First-principles data

* MnNi4Au (#216): DFT-r2SCAN μ_0M 0.99 T, spin polarization P at the Fermi energy -63 %
* Pd2Au5Al (Pbam): DFT-r2SCAN reflectance at a wavelength of 450 nm 51 %, reflectance at a wavelength of 550 nm 56 %, reflectance at a wavelength of 633 nm 63 %, reflectance at a wavelength of 650 nm 65 %
* SiP2Se6 (#146): DFT-HSE06 calculated min. direct gap 1.86 eV, calculated band gap including spin-orbit coupling 1.76 eV
* HfZrMoPd (#216): DFT-r2SCAN formation energy per atom -0.38 eV atom⁻¹
* Sc2MnAg (#123): DFT-r2SCAN reflectance at a wavelength of 450 nm 36 %, reflectance at a wavelength of 550 nm 41 %, reflectance at a wavelength of 633 nm 49 %, reflectance at a wavelength of 650 nm 49 %
* K4Na2TeO6 (#14): DFT-r2SCAN calculated minimum direct band gap with spin-orbit coupling 3.13 eV
* Ba5Mo2O10 (#9): r²SCAN+U mean Bader basin volume V_Bader of Ba 23.9 Å³, mean Bader basin volume V_Bader of Mo 9.3 Å³, mean Bader basin volume V_Bader of O 14.7 Å³
* K2TiSnO4 (#59): DFT-r2SCAN per-atom electron population of the occupied K(3p) states 6.0, K 3p-band center vs. VBM (occupied states) -12.94 eV, per-atom electron population of the occupied Ti(3d) states 2.1, Ti 3d-band center vs. VBM (occupied states) -3.27 eV, per-atom electron population of the occupied Sn(5s) states 1.4, Sn 5s-band center vs. VBM (occupied states) -4.24 eV
* Li2NiP2O7 (#4): r²SCAN+U formation energy per atom -2.38 eV atom⁻¹
* MgAg5Zn4 (#123): DFT-r2SCAN (remark: metallic, and in good metals electrons carry most of the heat) bulk modulus divided by modulus of rigidity 3.26, compressional wave velocity 4.00 km s⁻¹, S-wave velocity V_S 1.86 km s⁻¹, average acoustic velocity 2.10 km s⁻¹, Debye temp. 248 K, theoretical minimum κ_L 0.68 W/m·K
* Mg4PtSn (#15): DFT-r2SCAN mean Bader basin volume V_Bader of Mg 8.6 Å³, mean Bader basin volume V_Bader of Pt 40.8 Å³, mean Bader basin volume V_Bader of Sn 56.2 Å³
* MnPt12Al3 (#123): DFT-r2SCAN N(E_F) 0.74 per eV per atom